First-principles data

WNi4Al3 (I4/mmm) by DFT (r2SCAN) => enthalpy of formation -0.40 eV atom⁻¹
Cs2AgBr7 (I4/mmm) by WC (remark: doubtful: it includes the strain energy of another functional's geometry) => enthalpy of formation -0.98 eV atom⁻¹
Cs3RbLi2BiAs (P3m1) by MACE-MPA-0 (machine-learned potential) => enthalpy of formation -0.35 eV atom⁻¹
Ti3Co5 (Cmmm) by BEEF-vdW (remark: doubtful: it includes the strain energy of another functional's geometry) => enthalpy of formation -0.31 eV atom⁻¹
LuZn2 (P6/mmm) by WC (remark: doubtful: it includes the strain energy of another functional's geometry) => enthalpy of formation -0.35 eV atom⁻¹
Cu2GeS2Te (Imm2) by DFT (PBEsol) => enthalpy of formation -0.26 eV atom⁻¹
Sb5GaP5As (Pmm2) by DFT (PBEsol) => enthalpy of formation 0.27 eV atom⁻¹
K2IrBr6 (Fm-3m) by DFT (PBEsol) => enthalpy of formation -1.08 eV atom⁻¹
In5BN5Sb (Cm) by SevenNet-0 (machine-learned potential) (remark: doubtful: the cells may differ in a second way, such as a distortion that only some of them made, so their differences needn't come from the stated change) => enthalpy of formation 0.13 eV atom⁻¹
Mg4La4CdAg3In4 (P-43m) by GAM => enthalpy of formation -0.25 eV atom⁻¹
Mg2SiO4 (P-3m1) by MACE-MPA-0 (machine-learned potential) => enthalpy of formation -2.90 eV atom⁻¹; vs lab value: Mg2SiO4 (forsterite, Pnma): formation enthalpy = -2177 kJ/mol, or -3.2236 eV/atom (298.15 K)
Dy2CuO4 (I4/mmm) by DFT (PBEsol) => enthalpy of formation -2.71 eV atom⁻¹
ordered Mg0.5Hg0.25Cd0.25Se (P3) by PET-OMat-S+D3(BJ) (machine-learned potential) => enthalpy of formation -0.78 eV atom⁻¹
IrPd2NiSi4 (Pm) by DFT (LDA) => enthalpy of formation -0.62 eV atom⁻¹
CrTiSiC3 (P3m1) by hybrid DFT (HSE06) => enthalpy of formation 0.12 eV atom⁻¹
Ti4MoCo (Cmmm) by hybrid DFT (HSE06) => enthalpy of formation -0.05 eV atom⁻¹